Computed values

formula	case	functional	remark	thermochemical threshold at 0 K [eV]
gas-phase dissociative electron attachment e⁻ + Rh(C5Me5)(CO)2 → Rh(CO)2 + C5Me5⁻	-	r2SCAN-D4//ωB97X-D3(BJ)	not checked against measurements	2.47
gas-phase dissociative electron attachment e⁻ + acac → CH3C(O)CHCO⁻ + CH3	parent molecule: the neutral radical of the acetylacetonato ligand	ωB97M-V//ωB97X-D3(BJ)	not checked against measurements	0.54